Crystal	Space group	System	Functional	Theoretical direct gap Eg,dir [eV]
orthorhombic Li₂HgGeS₂Se₂	No. 42	cell parameters taken from Li₂HgSiS₂Se₂	GW (G0W0 from r2SCAN)	2.622